PBEsol ΔSCF on r2SCAN+rVV10 geometries run on amorphous HfO2 with 6.7 F per nm², surface F atom (bonded to 2 Hf, and to Hf of the adsorbate; 2.0 Å below the adsorbate-free surface's top heavy atom) beside intact adsorbed Hf(NMe2)4, coverage 0.84 per nm² (remark: its lab check passed, but had no case like this; one small patch, and a learned potential made the glass; the surface is metastable, as it has a lower form) finished: binding energy Eb of the fluorine 1s level with respect to the vacuum level of the surface without adsorbates (calibrated to one measured line) = 691.09 eV